When H2 Pb1 Sr3 in Cmcm, orthorhombic is calculated with HISS, the theoretical electronic band gap is 0.6 eV.

We ran HSE06+D3 on Cl5 H2 In1 in P1, triclinic (in the H2GaCl5 lattice) and found that its theoretical electronic band gap is 5.1 eV.